First-principles data

Within GGA-PBEsol, Mg₂CaP₂ (P-3m1, trigonal) is found to have a CBM effective mass of 0.39 mₑ.

Within PET-MAD-S 1.6 (machine-learned potential), AlNaSi (P4/nmm, tetragonal) is found to have a ΔHf of -0.14 eV per atom.

Within BLYP, ScInGaN3 (P3m1) (+1.5% biaxial strain in the (0001) plane) is found to have a mean atomic volume of 12.4 Å^3/atom.

Within GGA-PBEsol, ordered AlP₀.₅Sb₀.₅ (R3m, rhombohedral) (in the unit cell of Al₂PAs) (remark: doubtful: the gap is so narrow that the bands may be crossed or inverted) is found to have a theoretical direct gap Eg,dir of 0.659 eV.

ordered Al₀.₅Ga₀.₅P (P-4m2, tetragonal) was studied in PET-OMAD-S (machine-learned potential), where its mean atomic volume equals 20.3 Å^3/atom.

MoGe (P-6m2, hexagonal) was studied in revPBE, where its product of resistivity and electron mean free path in the ab plane equals 25.79 10⁻¹⁶ Ω m² and its ρλ along the c-axis equals 13.86 10⁻¹⁶ Ω m².

inverse perovskite InTi₃C was studied in LDA, where its mean atomic volume equals 14.4 Å^3/atom.

Within revTPSS, hcp lanthanum (remark: doubtful) is found to have a mean magnitude of the group velocity on the Fermi surface of 2.935 10⁵ m/s.

rhombohedral aluminum fluoride was studied in PET-OMAD-S (machine-learned potential), where its VRH shear modulus G equals 57.79 GPa, its Hill-averaged Young's modulus equals 114.0 GPa, its C11 equals 103.4 GPa, its C12 equals -41.37 GPa, its C13 equals 26.28 GPa and its C33 equals 159.5 GPa.

CsCl-type PdCa was studied in rSCAN (remark: doubtful), where its mean magnitude of the group velocity on the Fermi surface equals 4.880 10⁵ m/s.

Within PET-OMAD-S (machine-learned potential), AlRuTa₂ (I4/mmm, tetragonal) (remark: doubtful: it relaxed to a cell whose proportions differ from the given one's by over 8%) is found to have a minimum optical phonon frequency ω_min at the Γ point (imaginary modes negative) of 102.7 1/cm.

Within GGA-PBEsol, Al₃AsSb₂ (P3m1, trigonal) (+3% uniaxial strain parallel to [0001]) is found to have a minimum optical phonon frequency ω_min at the Γ point (imaginary modes negative) of 46.87 1/cm, an orientation-averaged phonon thermal conductivity at 300 K of 27.55 W/(m K), a lattice thermal conductivity κ⊥ (normal to c) at 300 K of 29.86 W/(m K), a c-axis κ_lat at 300 K of 22.93 W/(m K) and a Tr(κL)/3 at 300 K with zero isotopic mass variance of 28.01 W/(m K).

Within GGA-PBEsol, nickeline (NiAs) (P63/mmc) is found to have a bulk modulus B of 155 GPa.

CsCl-type AlIr (P = 2.5 GPa) was studied in GGA-PBEsol (remark: without LO-TO splitting), where its maximum zone-center phonon frequency (no LO-TO splitting) equals 301 1/cm.

Within HSE, half-Heusler PdScSb (F-43m, cubic) is found to have a theoretical direct gap Eg,dir of 1.506 eV.

δ′-niobium nitride ((0001) plane strained biaxially by +1%) was studied in r²SCAN (remark: without LO-TO splitting), where its maximum zone-center phonon frequency (no LO-TO splitting) equals 654 1/cm.